{"formula": "TcOsAl₂", "sg": "#123", "case": "pair: Os Tc", "xc": "PET-MAD, in a cluster expansion on structures that the potential relaxed and DFT didn't", "share of antisites at 1000 K by a learned potential's cluster expansion [%]": 1.3, "ordering energy by a learned potential's cluster expansion [meV per atom]": 109}
{"formula": "KAlSi", "sg": "#129", "case": "pair: Al Si", "xc": "PET-MAD, in a cluster expansion on structures that the potential relaxed and DFT didn't", "share of antisites at 1000 K by a learned potential's cluster expansion [%]": 0.0, "ordering energy by a learned potential's cluster expansion [meV per atom]": 195}